Relaxed structures from a DFT study of the reaction (O)2Zr(C5H5)(NMe2)* + H2O → (O)2Zr(C5H5)(OH)* + HNMe2 (co-reactant's ligand exchange; following O-H* + ZrCp(NMe2)3 → O-Zr(C5H5)(NMe2)2* + HNMe2 and then O-H* + O-Zr(C5H5)(NMe2)2* → (O)2Zr(C5H5)(NMe2)* + HNMe2; the grafted Zr is bonded to two O of the surface) on amorphous SiO2 with 4.1 OH per nm²

They can include metastable forms, forms that only their symmetry keeps from distorting, and reference structures, such as a clean host or a free molecule. Many lattices were held, and may come from another functional. Learned potentials proposed many of the starting structures, and made any amorphous part.

A slab (9 C, 28 H, 2 N, 60 O, 29 Si and 1 Zr atoms), relaxed in r2SCAN+rVV10 with the first 34 atoms held:
129
Lattice="12.0481 0 0 -0.1842 12.0409 0 0 0 27.5" pbc="T T F"
H 6.495 8.504 6
H 1.397 2.37 6.221
H 5.891 4.253 6.189
H 11.44 11.547 6.235
O 0.269 11.591 6.618
O 0.771 2.226 6.933
O 8.161 3.645 7.092
H 10.633 4.226 7.212
Si 6.606 3.958 7.436
Si 6.571 8.685 7.449
Si 0.771 0.764 7.654
O 7.192 10.182 7.743
H 2.94 4.14 7.884
Si 9.444 3.98 8.027
O 5.941 2.668 8.148
O 7.549 7.546 8.092
O 5.076 8.57 8.086
O 2.237 0.405 8.21
O 6.488 5.182 8.481
O 9.145 0.083 8.704
O 11.695 0.874 8.784
O 9.067 5.368 8.81
O 3.884 10.753 8.875
O 9.703 2.679 8.951
Si 7.654 6.183 8.968
Si 7.948 10.878 9
Si 3.326 0.06 9.347
Si 10.2 1.178 9.301
Si 4.285 9.267 9.312
O 8.806 9.659 9.647
O 2.968 8.441 9.835
O 6.863 11.426 10.101
O 5.329 9.28 10.562
O 2.308 11.819 10.685
Si 3.027 4.285 9.324
O 3.046 5.883 9.437
O 4.474 1.159 9.66
Si 5.368 2.509 9.664
O 4.392 3.742 9.997
O 1.818 3.567 10.133
O 7.336 6.412 10.543
Si 2.864 7.009 10.547
O 6.544 2.612 10.785
O 10.35 1.094 10.904
O 1.404 6.772 11.209
Si 9.175 9.492 11.223
O 11.753 3.258 11.545
O 10.646 10.047 11.507
O 4.135 7.021 11.57
O 9.056 3.194 11.725
Si 1.321 3.293 11.655
O 9.02 7.969 11.704
Si 7.086 11.504 11.71
Si 10.459 2.369 11.91
Si 4.975 8.384 11.91
Si 7.632 2.445 11.974
Si 7.692 7.077 11.968
Si 1.985 0.27 12.134
O 7.969 0.866 12.053
O 8.117 10.339 12.107
O 1.977 1.906 12.222
O 0.292 11.826 12.365
O 6.412 7.949 12.507
O 1.739 4.57 12.596
Si 1.159 6.098 12.665
O 5.817 11.394 12.717
Si 11.375 10.627 12.827
O 4.01 9.227 12.891
O 8.045 6.054 13.169
O 11.677 6.091 13.208
O 2.707 11.556 13.25
O 10.676 1.881 13.424
O 0.174 9.37 13.389
O 7.15 2.827 13.472
O 1.897 7.168 13.661
O 10.304 11.282 13.871
Si 3.33 10.232 13.964
H 3.623 2.943 14.278
Si 1.074 8.421 14.344
Si 5.873 11.4 14.371
Si 10.299 0.745 14.514
Si 8.378 6.498 14.703
Si 7.383 1.948 14.84
Si 11.448 6.201 14.841
H 7.586 8.694 14.816
H 7.977 10.765 14.782
O 6.175 0.865 14.924
O 8.728 1.014 14.869
O 2.247 9.419 14.876
O 7.075 10.44 14.903
O 4.508 10.754 14.934
O 8.322 8.078 14.971
H 3.327 4.476 15.099
O 9.872 6.061 15.127
H 2.828 0.842 15.35
C 3.533 3.412 15.268
O 0.023 7.66 15.335
O 0.178 5.012 15.564
O 7.312 5.66 15.64
O 11.253 0.778 15.794
H 4.512 3.327 15.769
H 7.306 3.906 15.892
N 2.475 2.794 16.045
O 7.344 2.95 16.093
C 2.731 1.39 16.296
H 11.424 1.579 16.369
H 7.136 6.067 16.494
H 1.904 0.932 16.848
H 3.666 1.236 16.858
H 10.067 3.886 16.857
Zr 1.104 3.969 16.979
H 2.702 6.719 16.974
H 9.539 2.361 17.576
N 11.626 2.721 17.676
C 10.245 3.196 17.687
C 2.326 6.059 17.746
H 4.004 4.619 18.05
H 0.288 6.878 18.122
C 3.011 4.96 18.313
C 1.049 6.146 18.359
H 11.274 0.873 18.641
H 10 3.713 18.628
H 0.87 1.496 18.812
C 11.864 1.791 18.77
C 2.151 4.355 19.261
C 0.943 5.098 19.296
H 11.596 2.233 19.742
H 2.38 3.483 19.86
H 0.085 4.883 19.92

A slab (9 C, 28 H, 2 N, 60 O, 29 Si and 1 Zr atoms), relaxed in r2SCAN+rVV10 with the first 34 atoms held:
129
Lattice="12.0481 0 0 -0.1842 12.0409 0 0 0 27.5" pbc="T T F"
H 6.495 8.504 6
H 1.397 2.37 6.221
H 5.891 4.253 6.189
H 11.44 11.547 6.235
O 0.269 11.591 6.618
O 0.771 2.226 6.933
O 8.161 3.645 7.092
H 10.633 4.226 7.212
Si 6.606 3.958 7.436
Si 6.571 8.685 7.449
Si 0.771 0.764 7.654
O 7.192 10.182 7.743
H 2.94 4.14 7.884
Si 9.444 3.98 8.027
O 5.941 2.668 8.148
O 7.549 7.546 8.092
O 5.076 8.57 8.086
O 2.237 0.405 8.21
O 6.488 5.182 8.481
O 9.145 0.083 8.704
O 11.695 0.874 8.784
O 9.067 5.368 8.81
O 3.884 10.753 8.875
O 9.703 2.679 8.951
Si 7.654 6.183 8.968
Si 7.948 10.878 9
Si 3.326 0.06 9.347
Si 10.2 1.178 9.301
Si 4.285 9.267 9.312
O 8.806 9.659 9.647
O 2.968 8.441 9.835
O 6.863 11.426 10.101
O 5.329 9.28 10.562
O 2.308 11.819 10.685
Si 3.029 4.29 9.322
O 3.051 5.888 9.442
O 4.474 1.159 9.66
Si 5.368 2.51 9.665
O 4.39 3.742 9.996
O 1.813 3.575 10.123
O 7.336 6.413 10.544
Si 2.862 7.012 10.554
O 6.541 2.617 10.789
O 10.355 1.097 10.903
O 1.404 6.763 11.22
Si 9.175 9.492 11.222
O 11.751 3.27 11.538
O 10.649 10.043 11.499
Si 1.319 3.298 11.644
O 4.129 7.031 11.58
O 9.058 3.199 11.72
O 9.019 7.97 11.705
Si 7.089 11.508 11.711
Si 10.461 2.375 11.904
Si 4.973 8.392 11.916
O 7.977 0.871 12.041
Si 7.635 2.448 11.973
Si 7.691 7.079 11.969
Si 1.983 0.271 12.131
O 8.118 10.341 12.107
O 1.967 1.907 12.206
O 0.294 11.82 12.356
O 6.411 7.952 12.508
O 1.751 4.561 12.598
Si 1.171 6.09 12.679
O 5.824 11.413 12.726
Si 11.382 10.618 12.818
O 4.017 9.247 12.896
O 8.048 6.058 13.171
O 11.697 6.059 13.243
O 2.703 11.574 13.26
O 10.684 1.882 13.415
O 0.183 9.359 13.373
O 7.167 2.824 13.478
O 1.908 7.169 13.665
O 10.317 11.274 13.863
Si 3.33 10.25 13.968
Si 1.081 8.421 14.34
Si 5.875 11.418 14.381
Si 10.318 0.737 14.504
H 2.954 2.785 14.541
Si 8.375 6.501 14.706
Si 7.419 1.945 14.843
H 7.575 8.699 14.814
H 7.97 10.782 14.817
O 6.193 0.881 14.942
O 8.743 0.983 14.853
Si 11.452 6.197 14.872
O 2.246 9.429 14.873
O 7.069 10.446 14.911
O 4.503 10.782 14.939
O 8.305 8.08 14.982
H 1.289 2.623 15.108
O 9.87 6.076 15.136
O 0.03 7.667 15.337
C 2.341 2.432 15.381
H 2.448 1.34 15.46
O 0.159 5.024 15.646
O 7.311 5.653 15.637
O 11.284 0.786 15.768
H 7.369 3.902 15.904
O 7.447 2.946 16.096
H 4.735 3.396 16.147
H 11.464 1.573 16.376
H 7.098 6.074 16.474
N 2.703 3.099 16.627
C 4.107 2.931 16.921
H 4.384 1.868 16.953
Zr 1.044 4.108 17.192
H 10.097 3.812 17.352
H 1.574 7.233 17.501
N 11.755 2.555 17.717
H 9.672 2.158 17.783
H 4.359 3.378 17.885
C 10.383 2.97 17.993
H 3.675 5.676 18.107
C 1.569 6.387 18.174
H 1.134 1.151 18.357
H 11.503 0.589 18.461
C 2.672 5.565 18.494
C 0.112 1.46 18.592
H 11.481 6.284 18.804
C 0.436 5.882 18.857
H 10.242 3.27 19.044
C 2.227 4.557 19.386
C 0.846 4.755 19.613
H 0.073 1.751 19.654
H 2.83 3.761 19.803
H 0.21 4.148 20.243

A slab (9 C, 28 H, 2 N, 60 O, 29 Si and 1 Zr atoms), relaxed in r2SCAN+rVV10 with the first 34 atoms held:
129
Lattice="12.0481 0 0 -0.1842 12.0409 0 0 0 27.5" pbc="T T F"
H 6.495 8.504 6
H 1.397 2.37 6.221
H 5.891 4.253 6.189
H 11.44 11.547 6.235
O 0.269 11.591 6.618
O 0.771 2.226 6.933
O 8.161 3.645 7.092
H 10.633 4.226 7.212
Si 6.606 3.958 7.436
Si 6.571 8.685 7.449
Si 0.771 0.764 7.654
O 7.192 10.182 7.743
H 2.94 4.14 7.884
Si 9.444 3.98 8.027
O 5.941 2.668 8.148
O 7.549 7.546 8.092
O 5.076 8.57 8.086
O 2.237 0.405 8.21
O 6.488 5.182 8.481
O 9.145 0.083 8.704
O 11.695 0.874 8.784
O 9.067 5.368 8.81
O 3.884 10.753 8.875
O 9.703 2.679 8.951
Si 7.654 6.183 8.968
Si 7.948 10.878 9
Si 3.326 0.06 9.347
Si 10.2 1.178 9.301
Si 4.285 9.267 9.312
O 8.806 9.659 9.647
O 2.968 8.441 9.835
O 6.863 11.426 10.101
O 5.329 9.28 10.562
O 2.308 11.819 10.685
Si 3.016 4.287 9.326
O 3.015 5.884 9.448
O 4.473 1.163 9.661
Si 5.366 2.515 9.67
O 4.386 3.748 9.992
O 1.811 3.568 10.142
O 7.346 6.419 10.546
Si 2.853 7.014 10.558
O 6.526 2.627 10.813
O 10.339 1.084 10.903
O 1.401 6.791 11.242
Si 9.19 9.491 11.218
O 11.743 3.244 11.548
O 10.672 10.029 11.48
O 4.135 7.017 11.567
O 9.049 3.186 11.732
Si 1.309 3.295 11.663
O 9.017 7.977 11.731
Si 7.092 11.494 11.708
Si 10.449 2.355 11.913
Si 4.962 8.389 11.906
Si 7.623 2.444 11.998
Si 7.678 7.092 11.975
Si 1.998 0.278 12.136
O 7.949 0.865 12.054
O 8.152 10.357 12.102
O 1.982 1.913 12.229
O 0.305 11.829 12.349
O 6.405 7.979 12.492
O 1.702 4.574 12.61
Si 1.141 6.108 12.693
O 5.822 11.345 12.707
Si 11.415 10.604 12.793
O 3.974 9.226 12.867
O 7.991 6.087 13.199
O 11.657 6.137 13.233
O 0.241 9.352 13.322
O 2.72 11.572 13.259
O 10.668 1.85 13.421
O 7.191 2.803 13.52
O 1.907 7.146 13.703
O 10.357 11.23 13.864
Si 3.335 10.236 13.959
H 3.694 3.369 14.25
Si 1.1 8.431 14.342
Si 5.894 11.354 14.359
Si 10.328 0.691 14.499
O 8.745 0.897 14.841
Si 8.213 6.466 14.774
O 6.186 0.818 14.906
Si 7.419 1.871 14.858
Si 11.368 6.312 14.853
H 7.448 8.726 14.913
O 2.257 9.435 14.885
O 7.137 10.433 14.872
O 4.535 10.708 14.925
H 7.991 10.887 14.872
H 2.963 1.199 15.13
O 9.787 6.373 15.098
H 3.339 4.836 15.166
C 3.565 3.767 15.267
O 0.023 7.734 15.342
O 7.553 7.828 15.276
O -0.017 5.088 15.631
O 7.457 5.349 15.715
O 11.282 0.751 15.777
H 4.533 3.663 15.787
N 2.503 3.073 15.968
H 7.474 3.753 16.023
C 2.797 1.659 16.113
O 7.422 2.781 16.17
H 6.707 5.736 16.178
H 11.457 1.562 16.336
H 1.963 1.126 16.58
H 3.708 1.485 16.708
H 10.014 3.789 16.99
Zr 1.044 4.077 16.979
H 2.55 6.885 17.049
H 9.62 2.205 17.665
N 11.685 2.689 17.658
C 10.28 3.075 17.774
C 2.186 6.193 17.799
H 3.918 4.822 18.116
H 0.11 6.92 18.152
C 2.906 5.114 18.361
C 0.896 6.216 18.39
H 11.517 0.79 18.575
H 1.077 1.513 18.663
C 0.006 1.74 18.7
H 10.065 3.537 18.749
C 2.056 4.458 19.283
C 0.818 5.149 19.309
H 11.824 2.132 19.703
H 2.312 3.588 19.873
H -0.041 4.888 19.912

A slab (9 C, 28 H, 2 N, 60 O, 29 Si and 1 Zr atoms), relaxed in r2SCAN+rVV10 with the first 34 atoms held:
129
Lattice="12.0481 0 0 -0.1842 12.0409 0 0 0 27.5" pbc="T T F"
H 6.495 8.504 6
H 1.397 2.37 6.221
H 5.891 4.253 6.189
H 11.44 11.547 6.236
O 0.269 11.59 6.618
O 0.771 2.226 6.933
O 8.161 3.645 7.092
H 10.634 4.226 7.212
Si 6.606 3.958 7.436
Si 6.571 8.685 7.449
Si 0.771 0.764 7.654
O 7.192 10.182 7.744
H 2.94 4.14 7.884
Si 9.444 3.98 8.027
O 5.941 2.668 8.148
O 7.549 7.546 8.092
O 5.076 8.57 8.086
O 2.237 0.405 8.21
O 6.488 5.182 8.481
O 9.145 0.083 8.704
O 11.695 0.874 8.784
O 9.067 5.368 8.81
O 3.884 10.753 8.875
O 9.703 2.679 8.951
Si 7.654 6.183 8.968
Si 7.948 10.878 9
Si 3.326 0.06 9.346
Si 10.2 1.178 9.301
Si 4.285 9.267 9.312
O 8.806 9.659 9.647
O 2.968 8.441 9.835
O 6.863 11.426 10.101
O 5.329 9.28 10.562
O 2.308 11.819 10.685
Si 3.015 4.29 9.327
O 3.008 5.886 9.46
O 4.472 1.163 9.661
Si 5.367 2.514 9.67
O 4.384 3.746 9.993
O 1.803 3.573 10.135
O 7.316 6.419 10.535
Si 2.849 7.019 10.568
O 6.529 2.619 10.811
O 10.348 1.093 10.903
Si 9.196 9.472 11.215
O 1.399 6.797 11.264
O 11.726 3.276 11.544
O 10.681 9.996 11.499
O 4.132 7.026 11.577
Si 1.294 3.306 11.651
O 9.001 7.957 11.711
Si 7.107 11.488 11.706
O 9.04 3.181 11.775
Si 10.449 2.36 11.918
Si 4.961 8.398 11.91
O 7.965 0.858 12.048
Si 7.609 2.432 12.012
Si 7.657 7.081 11.963
Si 2.006 0.279 12.141
O 8.172 10.353 12.104
O 1.948 1.916 12.218
O 0.33 11.786 12.375
O 6.404 7.989 12.497
O 1.704 4.578 12.61
Si 1.174 6.123 12.727
O 5.861 11.322 12.727
O 3.968 9.256 12.848
Si 11.416 10.58 12.817
O 7.948 6.04 13.159
O 11.714 6.133 13.329
O 2.763 11.624 13.271
O 10.722 1.836 13.411
O 0.222 9.32 13.368
O 7.123 2.765 13.52
O 1.967 7.172 13.7
O 10.344 11.23 13.866
Si 3.37 10.275 13.955
Si 1.169 8.449 14.358
Si 5.956 11.275 14.379
Si 10.323 0.699 14.498
H 8.019 10.403 14.505
H 2.413 3.297 14.586
Si 8.282 6.428 14.714
O 9.733 7.17 14.735
O 8.768 0.993 14.847
Si 11.222 6.554 14.846
Si 7.384 1.864 14.877
O 2.286 9.488 14.881
O 7.133 10.256 14.861
O 4.572 10.679 14.939
O 6.238 0.727 14.955
H 0.812 2.955 15.236
H 7.026 8.257 15.154
O 7.142 7.326 15.401
O 0.164 7.739 15.42
C 1.884 2.982 15.492
O 8.448 5.061 15.593
H 2.179 1.95 15.731
O 11.283 0.763 15.775
H 9.389 4.89 15.796
O 11.237 5.272 15.82
H 4.053 4.481 15.892
H 7.569 3.709 16.052
O 7.255 2.789 16.177
H 11.346 1.559 16.375
N 2.157 3.896 16.6
C 3.58 4.07 16.795
H 4.074 3.112 17.008
Zr 0.352 4.449 17.31
H 3.779 4.752 17.622
N 11.536 2.59 17.789
H 9.624 3.504 17.775
H 9.589 1.754 17.94
H -0.094 7.544 17.909
H 2.451 6.73 18.069
H 1.258 1.515 18.164
C 10.148 2.655 18.232
H 11.821 0.564 18.343
C 0.221 1.553 18.509
C 0.264 6.697 18.477
C 1.605 6.264 18.557
C 11.516 5.798 19.228
H 10.067 2.761 19.326
H 10.442 5.85 19.348
C 1.644 5.103 19.373
H 0.224 1.74 19.594
H 2.524 4.525 19.619
C 0.324 4.819 19.792
H 0.02 3.993 20.42

A slab (7 C, 21 H, 1 N, 60 O, 29 Si and 1 Zr atoms), relaxed in r2SCAN+rVV10 with the first 34 atoms held:
119
Lattice="12.0481 0 0 -0.1842 12.0409 0 0 0 27.5" pbc="T T F"
H 6.495 8.504 6
H 1.397 2.37 6.221
H 5.891 4.253 6.189
H 11.44 11.547 6.236
O 0.269 11.59 6.618
O 0.771 2.226 6.933
O 8.161 3.645 7.092
H 10.634 4.226 7.212
Si 6.606 3.958 7.436
Si 6.571 8.685 7.449
Si 0.771 0.764 7.654
O 7.192 10.182 7.744
H 2.94 4.14 7.884
Si 9.444 3.98 8.027
O 5.941 2.668 8.148
O 7.549 7.546 8.092
O 5.076 8.57 8.086
O 2.237 0.405 8.21
O 6.488 5.182 8.481
O 9.145 0.083 8.704
O 11.695 0.874 8.784
O 9.067 5.368 8.81
O 3.884 10.753 8.875
O 9.703 2.679 8.951
Si 7.654 6.183 8.968
Si 7.948 10.878 9
Si 3.326 0.06 9.346
Si 10.2 1.178 9.301
Si 4.285 9.267 9.312
O 8.806 9.659 9.647
O 2.968 8.441 9.835
O 6.863 11.426 10.101
O 5.329 9.28 10.562
O 2.308 11.819 10.685
Si 3.022 4.292 9.319
O 3.042 5.89 9.42
O 4.469 1.164 9.657
Si 5.359 2.515 9.665
O 4.386 3.75 9.991
O 1.814 3.575 10.129
O 7.324 6.413 10.538
Si 2.859 7.006 10.54
O 6.511 2.618 10.808
O 10.339 1.103 10.901
O 1.397 6.75 11.196
Si 9.171 9.491 11.238
O 11.724 3.296 11.493
Si 1.293 3.298 11.64
O 4.131 7.013 11.561
O 10.622 10.049 11.628
O 9.009 3.215 11.704
O 8.993 7.968 11.715
Si 7.08 11.504 11.709
Si 10.424 2.413 11.859
Si 4.956 8.386 11.904
O 7.948 0.873 12.05
Si 7.598 2.449 11.998
Si 7.656 7.079 11.967
Si 1.994 0.26 12.142
O 8.125 10.357 12.116
O 1.924 1.898 12.209
O 0.325 11.762 12.4
O 6.398 7.98 12.492
O 1.712 4.56 12.604
Si 1.165 6.103 12.668
O 5.82 11.35 12.716
O 3.967 9.233 12.853
Si 11.384 10.619 12.939
O 7.949 6.051 13.175
O 11.697 6.106 13.239
O 2.737 11.582 13.269
O 10.65 1.934 13.365
O 7.132 2.804 13.509
O 0.105 9.323 13.536
O 1.939 7.184 13.616
Si 3.341 10.232 13.96
O 10.436 11.376 14.049
Si 1.125 8.382 14.39
Si 5.904 11.314 14.369
Si 10.305 0.881 14.541
H 3.133 2.083 14.711
Si 8.268 6.465 14.729
H 8.006 10.607 14.675
O 8.716 1.002 14.841
Si 11.232 6.383 14.796
O 9.774 7.077 14.77
O 6.174 0.777 14.921
Si 7.342 1.895 14.867
O 2.264 9.426 14.882
O 7.102 10.333 14.876
O 4.537 10.683 14.936
H 3.091 4.546 15.07
H 7.092 8.385 15.093
O 0.207 7.519 15.431
O 7.183 7.457 15.363
H 1.894 1.083 15.496
C 2.528 1.965 15.62
O 11.191 4.978 15.588
O 8.312 5.124 15.665
O 11.166 1.409 15.788
N 1.716 3.148 15.845
H 9.238 4.89 15.856
C 2.529 4.344 15.993
H 7.472 3.746 16.064
O 7.227 2.803 16.179
H 1.907 5.224 16.198
Zr 11.833 3.206 16.431
H 3.222 1.782 16.454
H 3.255 4.243 16.814
H 9.794 4.881 18.317
H 9.456 2.22 18.37
C 10.391 2.745 18.512
C 10.571 4.143 18.471
C 11.952 4.418 18.638
H 0.36 5.399 18.635
C 11.662 2.149 18.707
H 11.861 1.087 18.751
C 0.579 3.182 18.797
H 1.641 3.052 18.954

A slab (7 C, 21 H, 1 N, 60 O, 29 Si and 1 Zr atoms), relaxed in r2SCAN+rVV10 with the first 34 atoms held:
119
Lattice="12.0481 0 0 -0.1842 12.0409 0 0 0 27.5" pbc="T T F"
H 6.495 8.504 6
H 1.397 2.37 6.221
H 5.891 4.253 6.189
H 11.44 11.547 6.236
O 0.269 11.59 6.618
O 0.771 2.226 6.933
O 8.161 3.645 7.092
H 10.634 4.226 7.212
Si 6.606 3.958 7.436
Si 6.571 8.685 7.449
Si 0.771 0.764 7.654
O 7.192 10.182 7.744
H 2.94 4.14 7.884
Si 9.444 3.98 8.027
O 5.941 2.668 8.148
O 7.549 7.546 8.092
O 5.076 8.57 8.086
O 2.237 0.405 8.21
O 6.488 5.182 8.481
O 9.145 0.083 8.704
O 11.695 0.874 8.784
O 9.067 5.368 8.81
O 3.884 10.753 8.875
O 9.703 2.679 8.951
Si 7.654 6.183 8.968
Si 7.948 10.878 9
Si 3.326 0.06 9.346
Si 10.2 1.178 9.301
Si 4.285 9.267 9.312
O 8.806 9.659 9.647
O 2.968 8.441 9.835
O 6.863 11.426 10.101
O 5.329 9.28 10.562
O 2.308 11.819 10.685
Si 3.026 4.294 9.318
O 3.055 5.892 9.413
O 4.468 1.163 9.657
Si 5.36 2.513 9.664
O 4.385 3.747 9.992
O 1.814 3.586 10.132
O 7.326 6.414 10.54
Si 2.864 7.004 10.535
O 6.512 2.617 10.805
O 10.335 1.1 10.901
O 1.399 6.741 11.179
Si 9.172 9.488 11.236
O 11.718 3.292 11.487
Si 1.286 3.3 11.637
O 4.131 7.013 11.561
O 10.627 10.043 11.612
O 9.005 3.213 11.708
O 8.99 7.968 11.721
Si 7.08 11.501 11.709
Si 10.419 2.41 11.86
Si 4.954 8.388 11.904
Si 7.592 2.448 12
Si 7.654 7.077 11.973
Si 1.991 0.262 12.142
O 7.942 0.872 12.052
O 8.133 10.36 12.115
O 1.919 1.903 12.214
O 0.321 11.765 12.395
O 6.394 7.979 12.494
O 1.687 4.56 12.614
Si 1.152 6.111 12.653
O 5.819 11.335 12.711
O 3.954 9.239 12.84
Si 11.379 10.618 12.926
O 7.947 6.049 13.182
O 11.68 6.136 13.21
O 2.731 11.594 13.279
O 10.652 1.934 13.368
O 7.12 2.805 13.507
O 0.105 9.327 13.526
O 1.933 7.184 13.604
Si 3.337 10.234 13.957
O 10.412 11.368 14.023
Si 1.122 8.385 14.381
Si 5.903 11.303 14.364
Si 10.285 0.868 14.529
Si 8.263 6.45 14.742
H 8.006 10.596 14.654
O 8.7 1.002 14.833
Si 11.237 6.385 14.78
O 9.771 7.056 14.793
O 6.161 0.767 14.906
Si 7.32 1.892 14.865
O 2.26 9.426 14.876
O 7.105 10.327 14.872
O 4.538 10.667 14.931
H 7.101 8.383 15.091
H 2.342 1.817 15.209
H 2.384 4.501 15.225
O 0.203 7.526 15.421
O 7.186 7.457 15.369
O 11.242 4.969 15.544
O 8.272 5.108 15.674
O 11.15 1.377 15.78
H 9.162 4.851 15.963
C 2.11 2.453 16.054
H 7.427 3.733 16.072
C 2.128 3.864 16.062
O 7.183 2.79 16.177
Zr 11.722 3.196 16.445
C 1.71 2.012 17.338
C 1.744 4.302 17.353
H 1.574 0.982 17.637
H 1.644 5.333 17.666
N 10.329 3.408 17.907
H 9.707 1.4 17.957
C 1.489 3.156 18.147
H 10.749 5.459 18.179
C 9.599 2.318 18.537
H 8.529 2.558 18.589
C 10.196 4.645 18.659
H 9.141 4.947 18.725
H 1.184 3.155 19.184
H 9.962 2.134 19.559
H 10.576 4.536 19.687

A slab (7 C, 21 H, 1 N, 60 O, 29 Si and 1 Zr atoms), relaxed in r2SCAN+rVV10 with the first 34 atoms held:
119
Lattice="12.0481 0 0 -0.1842 12.0409 0 0 0 27.5" pbc="T T F"
H 6.495 8.504 6
H 1.397 2.37 6.221
H 5.891 4.253 6.189
H 11.44 11.547 6.236
O 0.269 11.59 6.618
O 0.771 2.226 6.933
O 8.161 3.645 7.092
H 10.634 4.226 7.212
Si 6.606 3.958 7.436
Si 6.571 8.685 7.449
Si 0.771 0.764 7.654
O 7.192 10.182 7.744
H 2.94 4.14 7.884
Si 9.444 3.98 8.027
O 5.941 2.668 8.148
O 7.549 7.546 8.092
O 5.076 8.57 8.086
O 2.237 0.405 8.21
O 6.488 5.182 8.481
O 9.145 0.083 8.704
O 11.695 0.874 8.784
O 9.067 5.368 8.81
O 3.884 10.753 8.875
O 9.703 2.679 8.951
Si 7.654 6.183 8.968
Si 7.948 10.878 9
Si 3.326 0.06 9.346
Si 10.2 1.178 9.301
Si 4.285 9.267 9.312
O 8.806 9.659 9.647
O 2.968 8.441 9.835
O 6.863 11.426 10.101
O 5.329 9.28 10.562
O 2.308 11.819 10.685
Si 3.025 4.29 9.316
O 3.035 5.887 9.424
O 4.468 1.164 9.657
Si 5.36 2.514 9.664
O 4.387 3.75 9.992
O 1.815 3.558 10.11
O 7.325 6.413 10.538
Si 2.852 7.007 10.541
O 6.518 2.616 10.798
O 10.337 1.099 10.901
O 1.385 6.754 11.189
Si 9.171 9.495 11.241
O 11.723 3.291 11.482
Si 1.292 3.293 11.62
O 4.125 7.013 11.56
O 10.615 10.057 11.646
O 9.012 3.209 11.711
O 8.992 7.97 11.715
Si 7.076 11.502 11.708
Si 10.428 2.406 11.863
Si 4.952 8.385 11.903
Si 7.597 2.447 11.993
Si 7.656 7.081 11.967
Si 1.993 0.256 12.145
O 7.943 0.87 12.054
O 8.119 10.354 12.117
O 1.92 1.898 12.208
O 0.328 11.755 12.409
O 6.393 7.975 12.492
O 1.716 4.56 12.577
Si 1.16 6.101 12.661
O 5.815 11.344 12.712
O 3.961 9.235 12.847
Si 11.375 10.626 12.962
O 7.957 6.055 13.176
O 11.703 6.071 13.256
O 2.74 11.587 13.277
O 10.669 1.932 13.367
O 7.112 2.808 13.496
O 1.93 7.19 13.602
O 0.084 9.324 13.564
Si 3.338 10.229 13.961
O 10.433 11.396 14.069
Si 1.117 8.376 14.397
Si 5.902 11.307 14.364
Si 10.306 0.906 14.564
H 1.09 2.853 14.736
Si 8.28 6.46 14.731
H 8.01 10.609 14.656
O 8.71 1.036 14.841
Si 11.254 6.344 14.822
O 9.795 7.039 14.792
O 6.167 0.771 14.912
Si 7.321 1.901 14.855
O 2.261 9.421 14.879
O 7.11 10.335 14.871
O 4.541 10.668 14.935
H 2.635 3.665 14.953
H 7.113 8.39 15.091
H 2.478 1.911 15.277
C 1.988 2.89 15.383
O 0.22 7.497 15.44
O 7.208 7.464 15.368
O 11.216 4.937 15.611
O 8.297 5.112 15.662
O 11.143 1.447 15.816
H 9.219 4.861 15.848
H 7.418 3.762 16.027
O 7.164 2.821 16.157
Zr 11.677 3.219 16.68
N 1.633 3.18 16.765
H 3.481 4.047 17.266
H 3.345 2.325 17.648
C 2.789 3.273 17.624
H 8.785 3.064 17.92
C 9.782 3.215 18.316
H 10.036 5.431 18.26
C 10.442 4.457 18.497
H 2.491 3.528 18.641
H 10.468 1.128 18.686
C 10.667 2.19 18.733
C 11.737 4.199 18.998
C 11.874 2.793 19.147
H 0.445 4.941 19.215
H 0.703 2.272 19.502
